DFT results

With r2SCAN+U, we obtain for monoclinic beta-MoO3 a K0 of 40 GPa.
Calculations on Na2CaNi (Cmcm) with r2SCAN yield a K0 of 13 GPa.
With r2SCAN, we obtain for intermetallic Cu2NiAl (P4mm) a K0 of 169 GPa.
Calculations on CsLa2Y2Te5 (cesium lanthanum yttrium telluride) (R-3m) with r2SCAN+rVV10 yield a K0 of 44 GPa.
Calculations on WTaHf3Si3N (P-31m) with PBEsol yield a K0 of 214 GPa.
Calculations on Ba3VSe5 (P-3c1) with r2SCAN+rVV10 yield a K0 of 42 GPa.
Calculations on Mn2GaC (manganese gallium carbide) (R-3m) with r2SCAN yield a K0 of 166 GPa.
Calculations on NiNb3F18 (P-1) with r2SCAN+rVV10 yield a K0 of 23 GPa.
With r2SCAN+U+rVV10, we obtain for K2MoO4 (potassium molybdenum oxide) (Fd-3m) a K0 of 49 GPa.
With r2SCAN, we obtain for ordered In0.2Al0.8N (I-4) a K0 of 194 GPa.
With r2SCAN, we obtain for Hf5Al3C (P63/mcm) a K0 of 124 GPa.
Calculations on CaFe2Al8Si2 (calcium iron aluminum silicide) (Cmcm) with r2SCAN yield a K0 of 116 GPa.
With r2SCAN, we obtain for Zn2SbBr2 (P21) a K0 of 32 GPa.
Calculations on intermetallic NiPt2Sn6 (P4bm) with r2SCAN yield a K0 of 104 GPa.
With r2SCAN, we obtain for Ti8C3N4 (I4/mmm) a K0 of 254 GPa.
With r2SCAN+rVV10, we obtain for LiNiSn (P63/mmc) a K0 of 90 GPa.
With r2SCAN, we obtain for CeHf2N4 (Cmcm) a K0 of 216 GPa.
Calculations on Ni2PdTe2 (nickel palladium telluride) (P21/m) with r2SCAN yield a K0 of 67 GPa.
Calculations on intermetallic Ba3AcAl8 (Pmma) with r2SCAN yield a K0 of 42 GPa.
With r2SCAN+rVV10, we obtain for MgBe2Te3 (Cmc21) a K0 of 52 GPa.
With r2SCAN+rVV10, we obtain for Ba5SiB2N6 (Imm2) a K0 of 68 GPa.
Calculations on AlHf2N MAX phase (P63/mmc) with r2SCAN+rVV10 yield a K0 of 169 GPa.
With r2SCAN, we obtain for intermetallic Ba4Cu5Ag (C2/m) a K0 of 20 GPa.
Calculations on RbCu3Al4O8 (rubidium copper aluminum oxide) (R-3m) with r2SCAN yield a K0 of 170 GPa.